Simulation summary

| Crystal | Symmetry | Method | Result |
|---|---|---|---|
| Pu2BaO4 | Fd-3m | r2SCAN | Pu spin moment magnitude (with SOC) 4.23 μB; total spin magnetization with SOC 9.70 μB per formula unit |
| AgLi2Rb3F9 | P-3m1 | r2SCAN | bulk resistivity times mean free path along the axis where the product is largest 416 ×10⁻¹⁶ Ω m²; spin polarisation of the current 100 % |
| SnPtCe | Pnma | r2SCAN | Fermi-level density of states 0.78 per eV per atom |
| In3SiF7 | Cm | r²SCAN+rVV10 shifted to the HSE06 gap | threshold energy for direct absorption of 1 per micrometer 3.20 eV; computed offset of the absorption onset above the band gap 0.61 eV; threshold energy for direct absorption of 10 per micrometer 3.34 eV; optical absorption coefficient for vertical transitions at a wavelength of 589 nm 0.00 per μm; ideal solar cell efficiency η (thickness L = 0.5 μm, direct absorption) 2.2 % |
| CoPd5Te | P4/mmm | r2SCAN | volume per atom 16.6 Å³ per atom |
| AgNa2RbF8 | P-1 | r2SCAN | total magnetic moment per atom 0.00 Bohr magnetons per atom |
| RhBiSb | P21/c | r2SCAN | electric field gradient V_zz at Rh 5.00 ×10²¹ V/m²; η of the EFG at Rh 0.79; electric field gradient V_zz at Bi 24.8 ×10²¹ V/m²; η of the EFG at Bi 0.93; Bi quadrupolar coupling constant C_Q (absolute value) 253 MHz; highest Bi NQR frequency 39.0 MHz |
| IrPdBi6 | R-3 | r²SCAN+rVV10 | optical dielectric constant (real part, 633 nm) -17; imaginary permittivity ε″ at 633 nm 24 |
| CaLa2Pt4Ge3 | P-4m2 | r2SCAN | average Bader charge of Ca 1.29 e; average Bader charge of La 1.64 e; average Bader charge of Pt -1.18 e; average Bader charge of Ge 0.05 e |
| AuBa2P | R-3m | r²SCAN+rVV10 | bulk-to-shear modulus ratio 1.92; v_l 2.97 km s⁻¹; shear-wave speed c_s 1.65 km s⁻¹; average sound velocity 1.83 km s⁻¹; θ_D 166 K; minimum lattice thermal conductivity 0.32 W/(m K) |
| paramontroseite VO2 | Pnma | r²SCAN+U | electron effective mass 3.00 m_e |
| Sn3CuY2 | Fmmm | r2SCAN | plasma frequency ω_p 3.06 eV; rms band velocity at the Fermi level 5.23 ×10⁵ m/s; electrical resistivity times electron MFP 29.0 ×10⁻¹⁶ Ω m²; minimum plasma frequency 2.64 eV; maximum Drude plasma frequency 3.52 eV; ρλ along the most favorable axis 23.6 ×10⁻¹⁶ Ω m² |